First-principles data

With HSE06 ΔSCF on r²SCAN geometries, we obtain for an In atom (with a share of the trapped electrons; neighbours O at 2.12, 2.15, 2.26 and 2.29 Å; nearest metal Zn at 2.99 Å; 2.86 Å from the defect) at interstitial H (charge -1; as a hydroxyl; nearest metals Zn at 2.6 Å, Zn at 2.7 Å, In at 2.7 Å, In at 2.9 Å and Zn at 3.4 Å) in amorphous InGaZnO4 (remark: not checked against measurements; a learned potential made the glass; it may ionize in a larger cell; metals trap two of the electrons, and in HSE06 such forms are almost never as stable as charge +1; without the cell's charged background, about 0.2 eV higher per unit of positive charge) a ΔEB(In 3d) with respect to the pristine-film In average of -0.89 eV.